Simulation summary

DFT-r2SCAN run on LaAuCu2 (R3m) finished: density of states N(E) averaged over approximately E_F ± 0.2 eV = 0.605 states/eV per atom, mean Fermi speed = 4.626 10⁵ m/s
vdW-DF run on TaTiVSi6 (Fmm2) finished: density of states N(E) averaged over approximately E_F ± 0.2 eV = 0.476 states/eV per atom
DFT-HSE06 run on Lu6AlGaN2 (Fm-3m) finished: density of states N(E) averaged over approximately E_F ± 0.2 eV = 0.336 states/eV per atom, isotropic shear modulus μ (Hill approximation) = 80.65 GPa, Hill-averaged Young's modulus = 191.8 GPa, C11 = 219.8 GPa, C12 = 44.25 GPa, C44 = 76.22 GPa
DFT-r2SCAN run on YPd2Al (P6_3/mmc) finished: density of states N(E) averaged over approximately E_F ± 0.2 eV = 0.548 states/eV per atom
DFT-PBEsol run on LaAgSb (I4_1md) finished: density of states N(E) averaged over approximately E_F ± 0.2 eV = 0.664 states/eV per atom, polarization-averaged intraband plasma energy = 2.614 eV, bare in-plane plasma frequency ω_p,ab = 2.855 eV, Drude plasma frequency for light polarized along c = 2.047 eV, bulk resistivity × MFP, directional mean = 23.55 10⁻¹⁶ Ω m², (ρλ)_ab = 19.68 10⁻¹⁶ Ω m²
DFT-r2SCAN run on Mo5RhAl2 (P-4m2) finished: density of states N(E) averaged over approximately E_F ± 0.2 eV = 0.703 states/eV per atom
r2SCAN+D3(BJ)-ATM+SOC run on HfSeTe (P3m1) finished: density of states N(E) averaged over approximately E_F ± 0.2 eV = 0.193 states/eV per atom
r2SCAN+SOC run on PtCu2Al4 (Cmmm) finished: density of states N(E) averaged over approximately E_F ± 0.2 eV = 0.175 states/eV per atom